the gas-phase dissociative electron attachment e⁻ + AlMe2Br → AlMeBr + CH3⁻
functional: r²SCAN-D4//ωB97X-D3(BJ)
remark: not checked against measurements
thermochemical threshold E_th(0 K): 3.36 eV

Ge (Fd-3m), interstitial F at the 90° Shockley partial, Burgers vector 1/6⟨112⟩, line along ⟨110⟩, glide plane (111), core structure: glide set, with the double-period reconstruction, one defect per 16.1 Å of line
functional: HSE06 on r²SCAN geometries
remark: the same calculation in r2SCAN missed its lab check in Si; an electronic state is unsure
binding energy to the dislocation (positive = attractive) at a Fermi level 0.04 eV above the VBM: 0.83 eV
binding energy to the dislocation (positive = attractive) at a Fermi level 0.61 eV above the VBM: 0.63 eV